Simulation summary

rhombohedral HfSH2 (R3m, no. 160) by DFT (PBEsol) => bulk elastic modulus 132 GPa